First-principles data

amorphous mixed oxide of indium, gallium and zinc in the atomic proportions 1:3:2, O atom (bonded to 2 Ga and 1 Zn at 1.84 to 1.92 Å) (the lower in coupling of 2 such), melt-quench model no. 5, without defects | r2SCAN with semicore states (remark: such values missed their lab check; a learned potential made the glass) | quadrupole coupling C_Q of ¹⁷O: 4.78 MHz
amorphous mixed oxide of indium, gallium and zinc in the atomic proportions 5:1:3, O atom (bonded to 2 In and 2 Zn; 3.92 Å from the defect) at interstitial H (charge +1; as a hydroxyl; nearest metals In at 2.5 Å, In at 2.6 Å, In at 2.7 Å, In at 2.7 Å and In at 3.0 Å) | LAK on r2SCAN geometries (remark: such values missed their lab check; a learned potential made the glass) | quadrupole coupling C_Q of ¹⁷O: -1.31 MHz
amorphous In-Ga-Zn oxide (In:Ga:Zn = 2:1:2), O atom (bonded to 3 In and 1 Zn; 3.92 Å from the defect) at interstitial H (charge -1; as H on metal; nearest metals In at 1.8 Å, In at 2.0 Å, In at 3.0 Å, Ga at 3.0 Å and Zn at 3.2 Å) | r²SCAN (remark: such values missed their lab check; a learned potential made the glass; usually not the lowest form at this charge) | quadrupole coupling C_Q of ¹⁷O: 3.79 MHz | field-gradient asymmetry η: 0.44
amorphous mixed oxide of indium, gallium and zinc in the atomic proportions 10:1:1, O atom (bonded to 4 In; 3.92 Å from the defect) at interstitial H (charge -1; as H on metal; nearest metals In at 1.8 Å, In at 1.8 Å, In at 3.2 Å, In at 3.3 Å and In at 3.5 Å) | LAK on r2SCAN geometries (remark: such values missed their lab check; a learned potential made the glass; usually not the lowest form at this charge; includes a lasting rearrangement of the glass) | quadrupole coupling C_Q of ¹⁷O: 2.87 MHz
amorphous In-Zn-O with In:Zn = 1:5, O atom (bonded to 1 In and 3 Zn; 3.68 Å from the defect) at an O vacancy (charge +2; the missing O was bonded to 4 Zn; nearest metals Zn at 1.7 Å, Zn at 2.1 Å, Zn at 2.9 Å, Zn at 2.9 Å and Zn at 3.0 Å) | LAK on r2SCAN geometries (remark: such values missed their lab check; a learned potential made the glass) | quadrupole coupling C_Q of ¹⁷O: 4.12 MHz
amorphous Ga-Zn-O with Ga:Zn = 2:1, O atom (of a hydroxyl; neighbours Ga at 1.92 Å (which has 4 O), Zn at 2.01 Å (4 O), Zn at 2.18 Å (4 O); H at 0.985 Å; 0.98 Å from the defect) at interstitial H (charge +1; as a hydroxyl; nearest metals Ga at 2.4 Å, Zn at 2.5 Å, Ga at 2.7 Å, Ga at 2.8 Å and Zn at 2.8 Å) | LAK on r2SCAN geometries (remark: such values missed their lab check; a learned potential made the glass) | quadrupole coupling C_Q of ¹⁷O: -5.40 MHz | field-gradient asymmetry η: 0.74
amorphous In-Ga-Zn oxide (In:Ga:Zn = 3:1:2), O atom (bonded to 1 In, 1 Ga and 2 Zn at 2.00 to 2.16 Å), defect-free, quenched sample 1 | r²SCAN (remark: such values missed their lab check; a learned potential made the glass) | quadrupole coupling C_Q of ¹⁷O: -2.54 MHz | field-gradient asymmetry η: 0.83
low-density amorphous structure of InGaZnO4 at 5.53 grams per cubic centimetre, O atom (bonded to 1 In and 2 Ga; 2.92 Å from the defect) at an O vacancy holding one H (charge +1; as H on metal; the missing O was bonded to 3 In and 1 Ga; nearest metals Ga at 1.9 Å, In at 2.5 Å, In at 2.5 Å, In at 2.6 Å and Ga at 3.3 Å) | r²SCAN (remark: such values missed their lab check; a learned potential made the glass) | quadrupole coupling C_Q of ¹⁷O: 4.47 MHz | field-gradient asymmetry η: 0.29
amorphous In-Ga-O with In:Ga = 2:1, O atom (bonded to 1 In and 2 Ga; 3.35 Å from the defect) at an O vacancy (charge +2; the missing O was bonded to 2 In and 1 Ga; nearest metals Ga at 1.8 Å, In at 2.5 Å, In at 2.6 Å, In at 2.9 Å and In at 3.4 Å) | LAK on r2SCAN geometries (remark: such values missed their lab check; a learned potential made the glass; includes a lasting rearrangement of the glass) | quadrupole coupling C_Q of ¹⁷O: 5.66 MHz
amorphous Ga-Zn-O with Ga:Zn = 5:1, O atom (bonded to 3 Ga at 1.84 to 1.92 Å), melt-quench model no. 2, without defects | LAK on r2SCAN geometries (remark: such values missed their lab check; a learned potential made the glass) | quadrupole coupling C_Q of ¹⁷O: 4.88 MHz
amorphous In-Ga-Zn oxide (In:Ga:Zn = 4:2:3), O atom (neighbours In at 2.16 Å (which has 5 O), In at 2.27 Å (5 O), In at 2.29 Å (6 O), In at 2.38 Å (6 O); 2.02 Å from the defect) at an O vacancy (charge +2; the missing O was bonded to 3 In and 1 Ga; nearest metals In at 2.0 Å, In at 2.4 Å, In at 2.7 Å, Ga at 2.9 Å and In at 3.2 Å) | LAK on r2SCAN geometries (remark: such values missed their lab check; a learned potential made the glass) | quadrupole coupling C_Q of ¹⁷O: 1.38 MHz | field-gradient asymmetry η: 0.06
amorphous mixed oxide of indium, gallium and zinc in the atomic proportions 2:1:1, O atom (bonded to 2 In, 1 Ga and 1 Zn; 3.02 Å from the defect) at an O vacancy (charge 0; the missing O was bonded to 3 In and 1 Ga; nearest metals In at 1.5 Å, In at 1.9 Å, Ga at 2.4 Å, In at 2.8 Å and Zn at 3.2 Å) | r²SCAN (remark: such values missed their lab check; a learned potential made the glass; includes a lasting rearrangement of the glass) | quadrupole coupling C_Q of ¹⁷O: 2.12 MHz | field-gradient asymmetry η: 0.52